First-principles data

r2SCAN+rVV10 predicts that an M-phase (P21/c) HfO2 (010) film with 6 layers of metal ions and vacuum on both sides (before adsorption) (remark: the same calculation in HSE06 missed its lab check; the k-mesh can miss a band edge) has an ionisation energy (from the bulk band edge, mean of both faces) of 8.27 eV. harmonic transition-state theory on RPBE//rev-vdW-DF2 predicts that the reaction RuO(Me-amd)* → Ru(Me-amd)* + O* on Ru(10-11) (Me-amd: N,N'-dimethylacetamidinate) has a log10 of the forward rate constant in s⁻¹ (200 °C) of 9.7, a log10 of the forward rate constant in s⁻¹ (300 °C) of 10.3, a log10 of the forward rate constant in s⁻¹ (400 °C) of 10.7 and a log10 of the backward rate constant in s⁻¹ (300 °C, per site at unit coverages) of 9.4. r2SCAN on r2SCAN+rVV10 geometries gives a C atom (in C13H17HfO; bonded to H, 2 C and Hf; C-C 1.41 to 1.42 Å, C-Hf 2.55 Å; one of 4 alike) of the adsorbed product of the step O-H* + Hf(MeCp)2Me(OMe) → O-Hf(MeCp)2(OMe)* + CH4 on (0001)-oriented α-Al2O3 with its surface hydroxylated to 15.3 bridging OH per nm² (surface concentration Γ = 0.73 nm⁻²) (remark: the product may have lower forms) a Bader charge of C (ground state) of -0.17 e, a Bader charge of C (with the core hole, counting its charge) of -1.29 e, an adsorbate's gain of Bader electrons with the core hole (which overstates the charge transfer) of 0.15 and a range of the initial-state C 1s shifts over the like atoms (highest less lowest) of 0.25 eV. r2SCAN+rVV10 on r2SCAN geometries gives interstitial Ag in a-Si:H with 10 at.% H (charge q = 0, average of all cells) (remark: not checked against measurements; a learned potential made the glass; charge or spin leaves the guest in some cells; a saddle is unconfirmed) a barrier to migrate 10 Å from its lowest site of 1.40 eV. HSE06 predicts that an adatom of O on free-standing monolayer GaS (remark: the same atoms are lower as another defect; not checked against measurements) has a formation energy when neutral (from O2 gas) of -0.06 eV. scalar-relativistic r2SCAN predicts that a two-atom system of uncharged Al and Xe in free space (head-on impact, CM-frame energies, lowest electronic state obtained) (remark: not checked against measurements) has a distance of closest approach (at 1 eV) of 2.462 Å, a distance of closest approach (at 3 eV) of 2.137 Å, a distance of closest approach (at 10 eV) of 1.778 Å, a distance of closest approach (at 30 eV) of 1.451 Å, a distance of closest approach (at 100 eV) of 1.083 Å and a distance of closest approach (at 300 eV) of 0.803 Å. ωB97M-V/SMD//B3LYP-D4 predicts that the first transition state in the aqueous cleavage of the Si-O bond of Si(CH3)2(OH)-OH (a cluster model of a low-k organosilicate) by F⁻ (3 further explicit waters, etchant at 1 mol/L, associative path; at this point: Si-F forms) has a Si-O Wiberg bond order (bond to the leaving group) of 0.69, an intrinsic atomic orbital charge on the central Si of 1.69 e, an intrinsic atomic orbital charge on the leaving O of -0.88 e and a Si-F Wiberg bond order (forming bond) of 0.19. HSE06 on r2SCAN geometries predicts that a Zn atom (bonded to 4 O at 1.85 to 2.11 Å) in amorphous InGaZnO4 (defect-free, quenched sample 4) (remark: such values missed their lab check; a learned potential made the glass) has a quadrupole coupling C_Q of ⁶⁷Zn of -32.9 MHz. RPBE//r2SCAN+rVV10 predicts that the etch step (*Si)2(*SiCl)SiCl → (*Si)2SiCl2 + *Si (Cl moving from its neighbour; once the site has reacted with 1 Cl2) on clean Si(100)-p(2×2) with buckled dimers (lateral cell area of 1.18 nm²) (remark: not checked against measurements; the product is barely a minimum) has a reaction energy of 1.83 eV. r2SCAN gives Mg on Zr's site in monoclinic ZrO2 (P21/c) (charge -2) a distance from Mg to O (the nearest O) of 2.03 Å, a stretching force constant between Mg and O (the nearest O) of 3.0 eV/Å², a distance from Mg to O (the 2nd nearest O) of 2.09 Å, a stretching force constant between Mg and O (the 2nd nearest O) of 1.2 eV/Å², a distance from Mg to O (the 3rd nearest O) of 2.15 Å and a stretching force constant between Mg and O (the 3rd nearest O) of 0.4 eV/Å². r2SCAN-D4//ωB97X-D3(BJ) predicts that the gas-phase silylation Ru(EtCp)2 + SiH4 → Ru(EtCp)(SiH3) + EtCpH (EtCpH: 1-ethylcyclopentadiene) (remark: not checked against measurements) has a transition-state enthalpy at 298 K (relative to the separated reactants, singlet path, step 2 of 2) of 131.6 kJ/mol. HSE06 gives Ni on Si's site in 3C-SiC (F-43m) (charge -1, 3 unpaired electrons) (remark: its small supercell probably lowers the symmetry; from a small supercell, whose images affect the defect strongly) a distance from Ni to C (the 4 nearest C) of 1.97 Å and a stretching force constant between Ni and C (the 4 nearest C) of 7.0 eV/Å². r2SCAN+rVV10 gives a Ru_{i} center in trigonal tellurium (P3121) (remark: this charge state isn't settled) a Bader charge of the Ru atom (defect charge 0) of -0.11 e. ωB97M-V//ωB97X-D3(BJ) gives the gas-phase dissociative electron attachment e⁻ + MoCp2(NH2) → MoCp2⁻ + NH2 (remark: not checked against measurements) a thermochemical threshold energy at 0 K of 1.88 eV. r2SCAN with semicore states predicts that a Ga atom (bonded to 5 O at 1.82 to 2.13 Å) in amorphous In-Ga oxide (In:Ga = 1:1) (defect-free, quenched sample 1) (remark: such values missed their lab check; a learned potential made the glass) has a quadrupole coupling C_Q of ⁷¹Ga of 18.3 MHz. r2SCAN+rVV10//rev-vdW-DF2 gives the decomposition reaction Co(CO)4(g) → Co(s) + 4CO(g) (remark: this method missed its lab check, putting depositions too far uphill) an electronic reaction energy of 2.46 eV, a reaction free energy with each gas at 1 bar (200 °C) of 0.37 eV, a reaction free energy with each gas at 1 bar (300 °C) of -0.02 eV and a reaction free energy with each gas at 1 bar (400 °C) of -0.41 eV. PBE0-D3(BJ)//ωB97X-D3(BJ) predicts that the gas-phase reaction Si(CH3)2(N(CH3)2)2 + Si(OCH3)(OSiH3)3 → Si(CH3)2(N(CH3)2)(OSi(OSiH3)3) + N(CH3)3 (second reactant: a molecular model of a methoxy group; surface modeled: silica) (remark: not checked against measurements) has an activation enthalpy at 298 K (from separated reactants, singlet path) of 264.2 kJ/mol. ωB97M-V/C-PCM//B3LYP-D4 predicts that Si-N bond breaking by acid hydrolysis (H3O⁺, aqueous) in the Si(CH3)2(NH2)-NHSiH3 cluster model of SiCN (3 added explicit waters, c(etchant) = 1 mol/L, associative path instead of the lowest path located) (remark: this method missed its lab check; ωB97M-V's Si-N barriers are far below those from measured etch rates) has a Gibbs energy barrier at 25 °C (largest rise from the reactants or any minimum reached first) of 63.7 kJ/mol. r2SCAN+rVV10//rev-vdW-DF2 gives the splitting of surface-bound Mo(OH)Cl2 into surface-bound Mo(OH)Cl and one chlorine adatom on the (001) face of beta-Mo2N terminated by molybdenum and nitrogen (remark: the same calculation in rev-vdW-DF2 missed its lab check) an activation barrier from the adsorbed reactant of 0.04 eV. DD-PBE0 predicts that self-trapped holes (a peroxide at charge +2) in amorphous In-Zn oxide (In:Zn = 2:1) (on atoms within a few Å of an O site at the top of the valence band, originally bonded to Zn at 1.98 Å, Zn at 1.98 Å, In at 2.09 Å, In at 2.21 Å) (remark: a learned potential made the glass; not checked against measurements, and a related check on crystals missed; one site in one model) has a transition level below conduction band (+2/0) of 1.49 eV and a transition level above valence band (+2/0) of 0.97 eV. PBEsol + Boltzmann transport with a constant mean free path predicts that AuCaIn (Pnma) (structure optimized with r2SCAN, axes chosen so that c > a > b) (remark: the same calculation in r2SCAN missed its lab check) has an apparent carrier density from the size of the mean Hall coefficient at 295 K of 3.20 ×10²² cm⁻³ and a Hall mobility at 295 K per nm of mean free path of 0.970 cm²/(V s). DD-PBE0 on HSE06 geometries predicts that a N_{i} center in monoclinic gallium(III) oxide (charge +2, spin 1/2, about C1 symmetry, nucleus: Ga with 6 O at 1.90 to 2.05 Å, 2.77 Å from the atom with the most spin) (remark: the isotropic part lacks core polarization) has an isotropic ⁶⁹Ga hyperfine coupling a of 125 MHz and an axial ⁶⁹Ga hyperfine coupling b (A∥ = a + 2b) of 7.42 MHz. r2SCAN predicts that Mg solute atom at an W lattice site, coherent TB on (112), in tungsten (Im-3m) has a Bader charge of Mg (on the site nearest the fault plane) of 1.59 e, a distance from Mg to its nearest atom (on the site nearest the fault plane) of 2.783 Å, a Bader charge of Mg (far from the fault) of 1.59 e, a distance from Mg to its nearest atom (far from the fault) of 2.786 Å and a relaxation volume (far from the fault) of 0.4 Å³. HSE06 (partly with r2SCAN force constants) + T-matrix and Boltzmann transport predicts that a W_{Ge} center in zincblende Ge0.5Si0.5 (ordered structure, neutral charge state, 2 unpaired electrons, defect concentration 1×10²⁰ cm⁻³) (remark: the same calculation in r2SCAN missed its lab check; leaves out scattering by the defect's spin or reorientation; from a small supercell, whose images affect the defect strongly; the real, disordered material conducts heat much less well) has a mean phonon-defect scattering rate from the mass change alone (0.5 THz) of 0.023 ns⁻¹, a mean phonon-defect scattering rate from the mass change alone (1 THz) of 0.49 ns⁻¹, a mean phonon-defect scattering rate from the mass change alone (1.5 THz) of 4.3 ns⁻¹, a mean phonon-defect scattering rate from the mass change alone (2 THz) of 50 ns⁻¹, a mean phonon-defect scattering rate from the mass change alone (3 THz) of 57 ns⁻¹ and a mean phonon-defect scattering rate from the mass change alone (4 THz) of 36 ns⁻¹. ωB97M-V//ωB97X-D3(BJ) predicts that the gas-phase reaction PtI4⁻ → PtI3⁻ + I (remark: not checked against measurements) has a dissociation energy at 0 K of 1.41 eV. TASK on r2SCAN geometries gives heavily tantalum-doped β-Ga2O3 (C2/m) with dopants occupying 4.17% of the gallium sites (1.6×10²¹ atoms/cm³) (ordered neutral dopants, site CN = 6 (O neighbors), undoped-host lattice (r2SCAN), w/o SOC) (remark: not checked against measurements; dopant states pin the Fermi level, so the carrier count is an estimate) a shift on doping of the lowest level into which the conduction band edge splits (majority spin) of -0.243 eV, a spectral weight of the lowest level into which the conduction band edge splits (majority spin) of 24 %, a shift on doping of the second-lowest level into which the conduction band edge splits (majority spin) of 0.064 eV and a spectral weight of the second-lowest level into which the conduction band edge splits (majority spin) of 73 %. PBEsol gives titanium-doped wurtzite ZnO (2.08% of the cation sites) with 2.08% compensating cation vacancies (stress-free, Zn46TiO48 SQS supercell, one configuration) (remark: not checked against measurements) an electromechanical coupling kt² of 6.8 %. TASK on r2SCAN geometries predicts that In-site-doped InGaZnO4 (R3m, Sn/(Sn + In) = 4 at.%, N_Sn = 4.9×10²⁰ cm⁻³) (Ga/Zn layer-ordered crystal, periodic neutral dopants, pristine r2SCAN cell, no SOC) (remark: the same calculation in HSE06 missed its lab check) has a Fermi level above the valence band edge of 3.299 eV, a rise of the absorption edge of 0.637 eV, an optical effective mass of the electrons of 0.373 m_e and a unscreened plasma energy of 1.35 eV. PBEsol on rescaled r2SCAN geometries gives cleavage along a (111) plane doped with Cu at Al sites in aluminum (Fm-3m) (copper sheet concentration 3.63/nm², equivalent to 1 in every 4 primitive planar cells, neutral supercell, split at an interlayer distance of 2.30 Å) (remark: the same calculation in r2SCAN missed its lab check) a change in the relaxed work of separation per Cu atom (its segregation energy from the crystal to the new surface, negative if it embrittles) of 0.08 eV and a relative change in the relaxed work of separation (from the pure crystal's) of 2.4 %. r2SCAN+rVV10 gives tetragonal P42/nmc ZrO2 with Cd substituting 6.25% of the cation sites and charge-compensating vacancies on 3.12% of the O sites (stress-free, Zr30Cd2O62 SQS supercell, one configuration) a density of 6.097 g/cm³ and an effective polar phonon frequency of 213 cm-1. harmonic transition-state theory on rev-vdW-DF2 gives the reaction cyclo[C(CH2)CHCHCHCH]* → cyclo[C(CH)CHCHCHCH]* + H* on Ir(111) (remark: this method missed its lab check on barriers) a log10 of the forward rate constant in s⁻¹ (200 °C) of 2.6, a log10 of the forward rate constant in s⁻¹ (300 °C) of 4.5, a log10 of the forward rate constant in s⁻¹ (400 °C) of 5.7, a log10 of the backward rate constant in s⁻¹ (300 °C, per site at unit coverages) of 8.6 and a log10 of the reaction probability per collision from the gas (300 °C) of 0.0. r2SCAN predicts that a nearest-neighbor Ti_{Si}–Mg_{Si} pair in β-silicon nitride (charge -2, C1 symmetry, local vibrational mode: the 3rd highest of 4, mostly of atoms other than the defect's Mg) (remark: may lie within the host's longitudinal optical band) has a harmonic wavenumber of 1145 cm-1.